Compound  Symmetry  Case  Method  Theoretical band gap [eV]  lab value
Mg2Pt3Al  Cmmm  (010) surface, 18.5 Å film  DFT-PBEsol  0.00  -
Co$_{2}$ZnSi  -  slab model of the (110) surface, about 11 Å thick (on the ordered crystal's own axes)  HSEsol  0.00  -
Sr$_{5}$AgZn$_{4}$  P4/mmm, tetragonal  (101)-oriented surface, 11.2 Å film  HISS  0.00  -
Sc$_{3}$SiSe  -  slab model of the (100) surface, about 15 Å thick (on the ordered crystal's own axes), with Y for the outermost Sc  DFT-HSE06  0.00  -
Na$_{4}$SnSe$_{4}$  P-42$_{1}$c, tetragonal  (001)-oriented surface, 10.9 Å film  DFT-HSE06  2.62  bulk Na4SnSe4 (tetragonal): band gap = 2.17 eV (single crystal)
BaCaZn  -  slab model of the (100) surface, about 14 Å thick (on the ordered crystal's own axes)  HISS+SOC  0.00  -
Pb$_{3}$SeTe$_{2}$  Pmmn, orthorhombic  (100)-oriented surface, 6.7 Å film  HSE03  0.00  -
NbCrTe5  P21/m  (010) surface, 7.6 Å film  DFT-HSE06  0.00  -
MgAu$_{2}$AgAl$_{2}$  P-3m1, trigonal  -  HSE12  0.00  -
Sc$_{4}$HfN$_{5}$  Immm, orthorhombic  (010)-oriented surface, 4.5 Å film  DFT-HSE06  0.00  -
AlN  P4$_{2}$/mnm, tetragonal  -  DFT-HSE06  5.22  AlN (2H, P63mc): band gap = 6.2 eV (direct)
Y$_{5}$Sc$_{3}$As$_{4}$P$_{4}$  C2/m, monoclinic  -  N12-SX  0.00  -